Relaxed structures from a DFT study of Ti(OiPr)4 adsorbed on bare Pt(111)

They can include metastable forms and reference structures, such as a clean host or a free molecule. Learned potentials proposed many of the starting structures, and made any amorphous part.

A slab (C12H28O4Pt100Ti), relaxed in r2SCAN+rVV10 with the first 50 atoms held:
145
Lattice="13.878 0 0 -6.939 12.0187 0 0 0 31" pbc="T T F"
Pt 0 1.603 5
Pt 2.776 1.603 5
Pt 5.551 1.603 5
Pt 8.327 1.603 5
Pt 11.102 1.603 5
Pt -1.388 4.006 5
Pt 1.388 4.006 5
Pt 4.163 4.006 5
Pt 6.939 4.006 5
Pt 9.715 4.006 5
Pt -2.776 6.41 5
Pt 0 6.41 5
Pt 2.776 6.41 5
Pt 5.551 6.41 5
Pt 8.327 6.41 5
Pt -4.163 8.814 5
Pt -1.388 8.814 5
Pt 1.388 8.814 5
Pt 4.163 8.814 5
Pt 6.939 8.814 5
Pt -5.551 11.217 5
Pt -2.776 11.217 5
Pt 0 11.217 5
Pt 2.776 11.217 5
Pt 5.551 11.217 5
Pt 1.388 0.801 7.266
Pt 4.163 0.801 7.266
Pt 6.939 0.801 7.266
Pt 9.715 0.801 7.266
Pt 12.49 0.801 7.266
Pt 0 3.205 7.266
Pt 2.776 3.205 7.266
Pt 5.551 3.205 7.266
Pt 8.327 3.205 7.266
Pt 11.102 3.205 7.266
Pt -1.388 5.609 7.266
Pt 1.388 5.609 7.266
Pt 4.163 5.609 7.266
Pt 6.939 5.609 7.266
Pt 9.715 5.609 7.266
Pt -2.776 8.012 7.266
Pt 0 8.012 7.266
Pt 2.776 8.012 7.266
Pt 5.551 8.012 7.266
Pt 8.327 8.012 7.266
Pt -4.163 10.416 7.266
Pt -1.388 10.416 7.266
Pt 1.388 10.416 7.266
Pt 4.163 10.416 7.266
Pt 6.939 10.416 7.266
Pt 0.011 -0.001 9.498
Pt 2.775 0.003 9.504
Pt -1.381 2.401 9.504
Pt 4.165 2.4 9.51
Pt 6.941 2.4 9.509
Pt 9.718 2.401 9.508
Pt -2.776 4.806 9.5
Pt 0.01 4.806 9.528
Pt 2.776 4.804 9.53
Pt 5.557 4.803 9.501
Pt 8.33 4.811 9.508
Pt -4.161 7.214 9.508
Pt -1.381 7.206 9.505
Pt 1.393 7.205 9.533
Pt 4.164 7.199 9.503
Pt 6.943 7.212 9.507
Pt -5.545 9.617 9.507
Pt -2.768 9.61 9.503
Pt 2.761 9.595 9.545
Pt 5.553 9.608 9.501
Pt -1.387 12.01 9.505
Pt 1.389 12.017 9.506
Pt 4.171 12.01 9.501
Pt 1.394 2.434 9.556
Pt 0.022 9.597 9.552
Pt -0.005 1.573 11.775
Pt 2.795 1.578 11.792
Pt 5.558 1.603 11.793
Pt 8.332 1.608 11.792
Pt 11.106 1.6 11.786
Pt -1.413 4 11.772
Pt 4.195 3.997 11.782
Pt 6.954 4.005 11.791
Pt 9.708 4.003 11.789
Pt -2.777 6.407 11.783
Pt -0.017 6.413 11.819
Pt 2.8 6.411 11.824
Pt 5.564 6.406 11.783
Pt 8.332 6.406 11.795
Pt -4.167 8.81 11.797
Pt -1.417 8.807 11.79
Pt 4.207 8.8 11.773
Pt 6.959 8.808 11.792
Pt -5.545 11.211 11.795
Pt -2.778 11.208 11.793
Pt -0.012 11.238 11.779
Pt 2.796 11.236 11.767
Pt 5.565 11.208 11.786
Pt 1.387 4.004 11.877
Pt 1.393 8.816 11.898
O 1.408 4.341 13.926
O 1.377 8.34 13.924
H 2.877 10.749 14.078
H 0.448 10.968 14.112
H 1.432 2.32 14.207
H -0.947 3.157 14.227
Ti 1.427 6.325 14.243
H 4.601 4.671 14.338
H -2.233 5.489 14.259
H 4.545 7.184 14.446
H -1.314 7.791 14.592
H 3.688 9.311 14.724
C 1.139 3.204 14.79
C 2.873 10.014 14.901
H 6.054 5.385 15.047
C 1.532 9.312 14.973
H -0.585 9.809 14.97
C 0.385 10.303 14.989
C -0.331 3.123 15.134
H -3.345 6.566 15.116
C 4.983 5.229 15.199
C -2.388 6.044 15.19
O 0.001 6.413 15.331
O 2.867 6.39 15.303
C 4.279 6.569 15.322
C -1.272 7.049 15.406
H -0.539 2.178 15.642
H 3.073 3.291 15.736
H -0.617 3.95 15.783
H 3.066 10.562 15.826
H 1.501 8.707 15.89
H 0.447 10.935 15.879
C 2.022 3.295 16.017
H -2.442 5.329 16.015
H 4.839 4.631 16.102
H 1.811 4.203 16.585
C 4.663 7.291 16.601
H 5.737 7.487 16.611
H 1.828 2.431 16.657
H 4.137 8.242 16.691
C -1.394 7.739 16.754
H -2.341 8.279 16.813
H -0.581 8.447 16.913
H 4.413 6.673 17.466
H -1.367 6.996 17.554

A slab (C12H28O4Pt100Ti), relaxed in r2SCAN+rVV10 with the first 50 atoms held:
145
Lattice="13.878 0 0 -6.939 12.0187 0 0 0 31" pbc="T T F"
Pt 0 1.603 5
Pt 2.776 1.603 5
Pt 5.551 1.603 5
Pt 8.327 1.603 5
Pt 11.102 1.603 5
Pt -1.388 4.006 5
Pt 1.388 4.006 5
Pt 4.163 4.006 5
Pt 6.939 4.006 5
Pt 9.715 4.006 5
Pt -2.776 6.41 5
Pt 0 6.41 5
Pt 2.776 6.41 5
Pt 5.551 6.41 5
Pt 8.327 6.41 5
Pt -4.163 8.814 5
Pt -1.388 8.814 5
Pt 1.388 8.814 5
Pt 4.163 8.814 5
Pt 6.939 8.814 5
Pt -5.551 11.217 5
Pt -2.776 11.217 5
Pt 0 11.217 5
Pt 2.776 11.217 5
Pt 5.551 11.217 5
Pt 1.388 0.801 7.266
Pt 4.163 0.801 7.266
Pt 6.939 0.801 7.266
Pt 9.715 0.801 7.266
Pt 12.49 0.801 7.266
Pt 0 3.205 7.266
Pt 2.776 3.205 7.266
Pt 5.551 3.205 7.266
Pt 8.327 3.205 7.266
Pt 11.102 3.205 7.266
Pt -1.388 5.609 7.266
Pt 1.388 5.609 7.266
Pt 4.163 5.609 7.266
Pt 6.939 5.609 7.266
Pt 9.715 5.609 7.266
Pt -2.776 8.012 7.266
Pt 0 8.012 7.266
Pt 2.776 8.012 7.266
Pt 5.551 8.012 7.266
Pt 8.327 8.012 7.266
Pt -4.163 10.416 7.266
Pt -1.388 10.416 7.266
Pt 1.388 10.416 7.266
Pt 4.163 10.416 7.266
Pt 6.939 10.416 7.266
Pt 0.008 0 9.499
Pt 11.107 -0.001 9.501
Pt -1.38 2.401 9.509
Pt 1.399 2.398 9.511
Pt 4.174 2.394 9.498
Pt 6.939 2.397 9.501
Pt 9.716 2.397 9.51
Pt -2.767 4.802 9.509
Pt 0.004 4.804 9.51
Pt 2.779 4.803 9.501
Pt 5.559 4.821 9.517
Pt 8.338 4.799 9.499
Pt -4.155 7.207 9.502
Pt -1.382 7.214 9.51
Pt 1.388 7.208 9.501
Pt -2.769 9.618 9.499
Pt 0.005 9.618 9.503
Pt 2.795 9.602 9.518
Pt 8.317 9.602 9.518
Pt -4.153 12.011 9.503
Pt -1.384 12.015 9.511
Pt 1.385 12.014 9.499
Pt 4.174 7.218 9.566
Pt 6.934 7.205 9.565
Pt 5.562 9.6 9.564
Pt 0.013 1.61 11.798
Pt 2.787 1.592 11.793
Pt 5.563 1.59 11.795
Pt 8.333 1.598 11.793
Pt 11.114 1.614 11.796
Pt -1.377 3.999 11.798
Pt 1.383 3.991 11.796
Pt 4.149 3.966 11.756
Pt 6.977 3.971 11.77
Pt 9.739 3.99 11.801
Pt -2.751 6.395 11.796
Pt -0.006 6.397 11.8
Pt 2.732 6.38 11.78
Pt 8.382 6.368 11.782
Pt -4.113 8.807 11.762
Pt -1.378 8.81 11.795
Pt 1.357 8.8 11.777
Pt -5.53 11.246 11.774
Pt -2.762 11.217 11.798
Pt -0.001 11.213 11.797
Pt 2.763 11.251 11.759
Pt 5.568 11.266 11.776
Pt 5.561 6.364 11.863
Pt 4.133 8.825 11.864
Pt 6.981 8.826 11.86
H 2.969 10.756 13.839
H 4.833 4.263 13.874
H -4.695 9.02 13.879
O 5.374 6.213 14.099
O 7.174 8.746 14.098
O 4.081 9.066 14.1
Ti 5.534 8.002 14.541
H 1.507 8.953 14.601
H 7.138 4.358 14.708
C 5.072 4.944 14.716
H 8.819 6.759 14.696
C 8.47 8.875 14.719
C 3.301 10.123 14.695
H -5.624 10.994 14.938
H 3.018 5.504 14.999
H 5.025 11.363 15.006
C 2.073 9.529 15.341
C 6.306 4.427 15.416
C 8.838 7.585 15.416
C 3.837 5.068 15.578
C -5.401 10.127 15.565
C 4.175 10.982 15.58
H 1.427 10.326 15.716
H 6.117 3.43 15.818
H -4.027 7.655 15.818
H 3.526 4.076 15.911
H 3.6 11.838 15.94
H -4.414 10.27 16.011
H 6.594 5.091 16.237
H 8.149 7.361 16.233
H 2.345 8.872 16.169
O 5.526 7.964 16.311
H 7.734 10.064 16.361
H 4.546 10.42 16.44
H 4.03 5.684 16.457
H 3.338 7.328 17.668
C 5.473 7.704 17.706
H 5.748 6.649 17.838
H 7.491 8.407 18.08
H 3.785 8.975 18.143
C 4.062 7.922 18.224
H 6.23 9.634 18.293
C 6.476 8.579 18.436
H 4.009 7.634 19.276
H 6.444 8.361 19.505

A slab (C12H28O4Pt100Ti), relaxed in r2SCAN+rVV10 with the first 50 atoms held:
145
Lattice="13.878 0 0 -6.939 12.0187 0 0 0 31" pbc="T T F"
Pt 0 1.603 5
Pt 2.776 1.603 5
Pt 5.551 1.603 5
Pt 8.327 1.603 5
Pt 11.102 1.603 5
Pt -1.388 4.006 5
Pt 1.388 4.006 5
Pt 4.163 4.006 5
Pt 6.939 4.006 5
Pt 9.715 4.006 5
Pt -2.776 6.41 5
Pt 0 6.41 5
Pt 2.776 6.41 5
Pt 5.551 6.41 5
Pt 8.327 6.41 5
Pt -4.163 8.814 5
Pt -1.388 8.814 5
Pt 1.388 8.814 5
Pt 4.163 8.814 5
Pt 6.939 8.814 5
Pt -5.551 11.217 5
Pt -2.776 11.217 5
Pt 0 11.217 5
Pt 2.776 11.217 5
Pt 5.551 11.217 5
Pt 1.388 0.801 7.266
Pt 4.163 0.801 7.266
Pt 6.939 0.801 7.266
Pt 9.715 0.801 7.266
Pt 12.49 0.801 7.266
Pt 0 3.205 7.266
Pt 2.776 3.205 7.266
Pt 5.551 3.205 7.266
Pt 8.327 3.205 7.266
Pt 11.102 3.205 7.266
Pt -1.388 5.609 7.266
Pt 1.388 5.609 7.266
Pt 4.163 5.609 7.266
Pt 6.939 5.609 7.266
Pt 9.715 5.609 7.266
Pt -2.776 8.012 7.266
Pt 0 8.012 7.266
Pt 2.776 8.012 7.266
Pt 5.551 8.012 7.266
Pt 8.327 8.012 7.266
Pt -4.163 10.416 7.266
Pt -1.388 10.416 7.266
Pt 1.388 10.416 7.266
Pt 4.163 10.416 7.266
Pt 6.939 10.416 7.266
Pt 1.384 2.416 9.527
Pt 4.169 2.392 9.505
Pt 6.945 2.397 9.509
Pt 9.717 2.397 9.51
Pt 12.49 2.4 9.504
Pt 2.776 4.796 9.53
Pt 5.561 4.802 9.495
Pt 8.33 4.807 9.509
Pt 11.105 4.799 9.503
Pt -1.376 7.193 9.523
Pt 1.381 7.203 9.536
Pt 4.165 7.205 9.498
Pt 6.943 7.213 9.507
Pt 9.713 7.21 9.503
Pt -2.784 9.607 9.496
Pt 0 9.613 9.506
Pt 2.782 9.61 9.502
Pt 5.555 9.608 9.511
Pt 8.322 9.611 9.51
Pt -4.171 12.01 9.499
Pt -1.388 12.01 9.511
Pt 1.393 12.013 9.51
Pt 4.17 12.011 9.513
Pt 6.94 12.013 9.506
Pt 0.018 4.811 9.589
Pt -0.025 1.569 11.778
Pt 2.797 1.558 11.763
Pt 5.566 1.587 11.795
Pt 8.329 1.59 11.796
Pt 11.092 1.581 11.798
Pt -1.433 3.97 11.791
Pt 4.208 3.992 11.774
Pt 6.95 3.99 11.795
Pt 9.698 3.988 11.797
Pt -2.818 6.389 11.77
Pt 2.794 6.406 11.786
Pt 5.564 6.394 11.773
Pt 8.317 6.399 11.796
Pt -4.178 8.803 11.793
Pt -1.411 8.841 11.758
Pt 1.403 8.838 11.781
Pt 4.168 8.809 11.787
Pt 6.938 8.802 11.8
Pt -5.56 11.2 11.796
Pt -2.779 11.206 11.79
Pt 0.004 11.218 11.796
Pt 2.779 11.212 11.797
Pt 5.549 11.199 11.8
Pt 1.4 3.977 11.87
Pt -0.022 6.423 11.873
H 2.446 2.052 13.862
H -1.376 8.198 13.851
O 1.656 3.932 14.024
O -0.053 6.652 14.04
H 4.107 7.933 13.977
H 5.346 5.861 14.508
H -2.605 6.187 14.521
H 0.137 1.864 14.642
C 2.102 2.723 14.681
Ti 1.411 5.68 14.707
C -0.972 7.57 14.676
H 4.088 3.491 14.948
O 2.872 6.643 14.936
C 4.014 7.485 14.988
H 0.566 9.013 15.063
H 6.139 7.275 15.21
C 5.246 6.649 15.261
C -2.109 6.79 15.289
C 0.931 2.064 15.37
C 3.301 3.03 15.55
C -0.215 8.483 15.614
H -2.848 7.476 15.71
H 2.888 9.159 15.744
H 1.243 1.11 15.801
H 4.64 9.301 15.924
H 3.694 2.104 15.974
C 3.799 8.607 15.981
H -0.899 9.224 16.034
H -1.744 6.128 16.076
H 0.529 2.702 16.159
H 5.192 6.187 16.251
H 3.04 3.703 16.371
O 0.86 5.281 16.354
H 0.239 7.922 16.435
H 3.731 8.225 17.002
C 1.045 5.12 17.749
H 3.069 5.873 17.701
H 1.354 4.077 17.906
H -1.046 4.682 18.056
H 1.848 7.086 18.111
C 2.141 6.043 18.248
H -0.61 6.38 18.321
C -0.28 5.347 18.454
H 2.324 5.87 19.31
H -0.173 5.154 19.523

The free adsorbate (C12H28O4Ti), relaxed in r2SCAN+rVV10:
45
C12H28O4Ti
Ti 0.18 -0.009 -0.183
C 3.482 0.568 2.29
C 3.07 0.09 0.908
C 3.368 -1.385 0.695
O 1.689 0.339 0.736
H 3.232 1.621 2.419
H 2.957 -0.008 3.055
H 4.557 0.444 2.433
H 3.612 0.676 0.152
H 2.839 -1.981 1.442
H 3.043 -1.702 -0.296
H 4.438 -1.578 0.791
C -3.242 -1.089 1.886
C -2.527 0.002 1.107
C -2.641 1.36 1.779
O -1.159 -0.351 0.988
H -3.129 -2.052 1.387
H -2.816 -1.168 2.888
H -4.306 -0.865 1.974
H -2.963 0.067 0.099
H -2.115 2.117 1.193
H -3.686 1.66 1.873
H -2.196 1.32 2.775
C -1.532 -2.642 -2.012
C -0.078 -2.713 -1.576
C 0.113 -3.606 -0.361
O 0.397 -1.41 -1.301
H -1.901 -3.628 -2.3
H -2.147 -2.27 -1.188
H -1.643 -1.966 -2.86
H 0.527 -3.099 -2.407
H -0.221 -4.624 -0.572
H -0.467 -3.216 0.479
H 1.164 -3.639 -0.072
C -1.203 3.521 -1.883
C -0.058 2.838 -1.157
C 1.288 3.119 -1.805
O -0.297 1.442 -1.152
H -1.07 4.605 -1.881
H -2.154 3.286 -1.404
H -1.245 3.176 -2.918
H -0.031 3.194 -0.116
H 1.5 4.19 -1.81
H 2.083 2.61 -1.258
H 1.287 2.757 -2.835

A slab (C12H28O4Pt100Ti), relaxed in rev-vdW-DF2 with the first 50 atoms held:
145
Lattice="13.9793 0 0 -6.9897 12.1064 0 0 0 31.2263" pbc="T T F"
Pt 0 1.615 5.037
Pt 2.796 1.615 5.037
Pt 5.591 1.615 5.037
Pt 8.388 1.615 5.037
Pt 11.183 1.615 5.037
Pt -1.398 4.035 5.037
Pt 1.398 4.035 5.037
Pt 4.193 4.035 5.037
Pt 6.99 4.035 5.037
Pt 9.786 4.035 5.037
Pt -2.796 6.457 5.037
Pt 0 6.457 5.037
Pt 2.796 6.457 5.037
Pt 5.591 6.457 5.037
Pt 8.388 6.457 5.037
Pt -4.193 8.878 5.037
Pt -1.398 8.878 5.037
Pt 1.398 8.878 5.037
Pt 4.193 8.878 5.037
Pt 6.99 8.878 5.037
Pt -5.592 11.299 5.037
Pt -2.796 11.299 5.037
Pt 0 11.299 5.037
Pt 2.796 11.299 5.037
Pt 5.591 11.299 5.037
Pt 1.398 0.807 7.319
Pt 4.193 0.807 7.319
Pt 6.99 0.807 7.319
Pt 9.786 0.807 7.319
Pt 12.581 0.807 7.319
Pt 0 3.228 7.319
Pt 2.796 3.228 7.319
Pt 5.591 3.228 7.319
Pt 8.388 3.228 7.319
Pt 11.183 3.228 7.319
Pt -1.398 5.65 7.319
Pt 1.398 5.65 7.319
Pt 4.193 5.65 7.319
Pt 6.99 5.65 7.319
Pt 9.786 5.65 7.319
Pt -2.796 8.07 7.319
Pt 0 8.07 7.319
Pt 2.796 8.07 7.319
Pt 5.591 8.07 7.319
Pt 8.388 8.07 7.319
Pt -4.193 10.492 7.319
Pt -1.398 10.492 7.319
Pt 1.398 10.492 7.319
Pt 4.193 10.492 7.319
Pt 6.99 10.492 7.319
Pt 2.798 0.001 9.574
Pt -1.391 2.418 9.573
Pt 1.406 2.448 9.62
Pt 4.198 2.418 9.579
Pt 6.993 2.418 9.579
Pt 9.79 2.417 9.577
Pt -2.796 4.842 9.569
Pt 0.008 4.842 9.592
Pt 2.794 4.837 9.601
Pt 5.598 4.838 9.572
Pt 8.391 4.845 9.576
Pt -4.192 7.266 9.578
Pt -1.393 7.261 9.574
Pt 1.404 7.257 9.6
Pt 4.196 7.251 9.571
Pt 6.994 7.263 9.577
Pt -5.585 9.685 9.576
Pt -2.787 9.681 9.574
Pt 0.025 9.666 9.622
Pt 2.783 9.664 9.612
Pt 5.596 9.679 9.569
Pt -6.977 12.104 9.567
Pt -1.395 12.098 9.575
Pt 1.4 12.103 9.573
Pt 4.203 12.098 9.57
Pt 2.818 11.316 11.847
Pt -0.001 1.586 11.855
Pt 2.819 1.592 11.872
Pt 5.601 1.613 11.877
Pt 8.395 1.617 11.875
Pt 11.189 1.61 11.87
Pt -1.425 4.028 11.852
Pt 4.226 4.025 11.868
Pt 7.005 4.033 11.874
Pt 9.78 4.031 11.872
Pt -2.797 6.453 11.867
Pt -0.016 6.463 11.896
Pt 2.822 6.454 11.907
Pt 5.606 6.451 11.869
Pt 8.393 6.452 11.877
Pt -4.194 8.874 11.879
Pt -1.423 8.873 11.875
Pt 4.24 8.863 11.85
Pt 7.012 8.872 11.875
Pt -5.582 11.293 11.877
Pt -2.793 11.29 11.879
Pt -0.006 11.317 11.863
Pt 5.608 11.29 11.867
Pt 1.396 4.041 11.952
Pt 1.408 8.879 11.986
O 1.321 4.361 14.025
O 1.41 8.381 14.034
H 1.067 2.333 14.216
H 3.048 10.723 14.183
H 0.587 11.034 14.235
Ti 1.39 6.354 14.349
H -1.165 3.496 14.415
H -2.403 5.832 14.362
H 4.487 4.516 14.458
H 4.592 7.026 14.585
H -1.283 8.014 14.819
H 3.798 9.227 14.806
C 0.939 3.223 14.862
C 3.018 9.976 15.003
C 1.639 9.343 15.093
C 0.543 10.396 15.141
H -0.459 9.952 15.194
C -0.513 3.318 15.289
H 5.964 5.116 15.251
C 4.87 5.038 15.353
C -2.467 6.309 15.355
O 2.836 6.359 15.42
O -0.042 6.501 15.431
H -3.393 6.903 15.385
C 4.264 6.43 15.464
C -1.269 7.219 15.593
H -0.822 2.366 15.748
H 2.929 2.959 15.673
H 3.256 10.505 15.939
C 1.904 3.117 16.03
H -0.66 4.131 16.011
H 1.594 8.727 16.012
H 0.689 11.052 16.013
H -2.53 5.519 16.119
H 4.638 4.437 16.244
H 1.877 4.027 16.649
H 1.616 2.259 16.656
C 4.682 7.131 16.75
H 5.777 7.245 16.776
H 4.229 8.128 16.827
C -1.295 7.835 16.986
H -2.204 8.443 17.114
H -0.421 8.478 17.156
H 4.37 6.537 17.622
H -1.295 7.042 17.748

A slab (C12H28O4Pt100Ti), relaxed in vdW-DF2 with the first 50 atoms held:
145
Lattice="14.5539 0 0 -7.2769 12.604 0 0 0 32.5097" pbc="T T F"
Pt 0 1.681 5.243
Pt 2.911 1.681 5.243
Pt 5.821 1.681 5.243
Pt 8.732 1.681 5.243
Pt 11.643 1.681 5.243
Pt -1.456 4.201 5.243
Pt 1.456 4.201 5.243
Pt 4.366 4.201 5.243
Pt 7.277 4.201 5.243
Pt 10.188 4.201 5.243
Pt -2.911 6.722 5.243
Pt 0 6.722 5.243
Pt 2.911 6.722 5.243
Pt 5.821 6.722 5.243
Pt 8.732 6.722 5.243
Pt -4.366 9.243 5.243
Pt -1.456 9.243 5.243
Pt 1.456 9.243 5.243
Pt 4.366 9.243 5.243
Pt 7.277 9.243 5.243
Pt -5.821 11.763 5.243
Pt -2.911 11.763 5.243
Pt 0 11.763 5.243
Pt 2.911 11.763 5.243
Pt 5.821 11.763 5.243
Pt 1.456 0.84 7.62
Pt 4.366 0.84 7.62
Pt 7.277 0.84 7.62
Pt 10.188 0.84 7.62
Pt 13.098 0.84 7.62
Pt 0 3.361 7.62
Pt 2.911 3.361 7.62
Pt 5.821 3.361 7.62
Pt 8.732 3.361 7.62
Pt 11.643 3.361 7.62
Pt -1.456 5.882 7.62
Pt 1.456 5.882 7.62
Pt 4.366 5.882 7.62
Pt 7.277 5.882 7.62
Pt 10.188 5.882 7.62
Pt -2.911 8.402 7.62
Pt 0 8.402 7.62
Pt 2.911 8.402 7.62
Pt 5.821 8.402 7.62
Pt 8.732 8.402 7.62
Pt -4.366 10.923 7.62
Pt -1.456 10.923 7.62
Pt 1.456 10.923 7.62
Pt 4.366 10.923 7.62
Pt 7.277 10.923 7.62
Pt 0.008 0.003 9.956
Pt 2.901 0.004 9.959
Pt -1.452 2.523 9.963
Pt 4.36 2.522 9.963
Pt 7.274 2.518 9.965
Pt 10.189 2.518 9.966
Pt 1.454 2.57 10.034
Pt 0.002 5.047 9.99
Pt 2.907 5.044 9.989
Pt 5.826 5.04 9.957
Pt 8.731 5.047 9.966
Pt 11.636 5.043 9.957
Pt 1.456 7.549 10
Pt -4.369 7.568 9.967
Pt -1.45 7.554 9.961
Pt 4.36 7.551 9.961
Pt 7.276 7.567 9.967
Pt -5.822 10.087 9.965
Pt -2.904 10.077 9.957
Pt 0.028 10.053 10.028
Pt 2.882 10.054 10.022
Pt 5.814 10.078 9.957
Pt -1.463 12.594 9.958
Pt 1.453 12.601 9.957
Pt 4.372 12.596 9.957
Pt -0.024 1.643 12.347
Pt -1.501 4.194 12.345
Pt 4.42 9.224 12.348
Pt -0.021 11.791 12.335
Pt 2.93 11.789 12.328
Pt 2.935 1.643 12.352
Pt 5.824 1.681 12.364
Pt 8.732 1.685 12.364
Pt 11.64 1.681 12.365
Pt 1.454 4.211 12.444
Pt 4.409 4.19 12.351
Pt 7.292 4.2 12.368
Pt 10.171 4.199 12.368
Pt -2.923 6.717 12.36
Pt -0.03 6.727 12.414
Pt 2.94 6.72 12.415
Pt 5.832 6.714 12.361
Pt 8.731 6.718 12.373
Pt -4.384 9.238 12.373
Pt -1.51 9.227 12.358
Pt 7.295 9.237 12.371
Pt -2.92 11.746 12.366
Pt 5.829 11.749 12.364
Pt -5.823 11.757 12.372
Pt 1.454 9.239 12.501
O 1.439 4.615 14.58
O 1.463 8.661 14.626
H 1.41 2.56 14.79
H 0.257 11.229 14.898
H 2.776 11.185 14.887
Ti 1.452 6.621 14.978
H 5.094 5.407 15.16
H -2.268 5.574 15.153
C 1.404 3.414 15.47
H 4.516 7.821 15.537
H -0.76 3.447 15.611
H -1.549 7.941 15.556
H 3.666 9.844 15.623
H 3.561 3.384 15.703
C 1.492 9.64 15.733
H -0.673 9.935 15.668
C 0.24 10.526 15.738
C 2.781 10.473 15.72
C 5.233 5.88 16.134
C -2.368 6.036 16.137
O -0.002 6.68 16.071
O 2.904 6.655 16.074
H 6.267 6.231 16.196
H -3.381 6.44 16.22
C 0.104 3.39 16.275
C 2.667 3.359 16.33
C 4.28 7.072 16.302
C -1.35 7.171 16.313
H 1.486 9.014 16.633
H 2.857 11.045 16.649
H 0.209 11.111 16.662
H 0.048 2.449 16.83
H 2.671 2.422 16.895
H 5.069 5.135 16.916
H -2.234 5.269 16.903
H 0.062 4.218 16.985
H 2.705 4.191 17.034
C 4.37 7.698 17.701
C -1.398 7.786 17.718
H 3.68 8.537 17.802
H -0.661 8.584 17.824
H 5.384 8.062 17.882
H -2.389 8.205 17.91
H -1.191 7.021 18.47
H 4.125 6.954 18.462
